Q: What does TASK give for a Ga vacancy with added 3 H near the interface of amorphous SiO2 on amorphous InGaZnO4 (model 2) (2.4 Å into the a-InGaZnO4 from interface 1) (remark: one site in one model; a metastable level in HSE06; the glass itself may hold the carrier; includes a wider rearrangement of the stack; an unsure charge correction; the same calculation in HSE06 missed its lab check)?
A: The transition level above valence band of amorphous InGaZnO4 (+4/+3) is 0.77 eV and the transition level above valence band of amorphous InGaZnO4 (+3/+2) is 0.09 eV.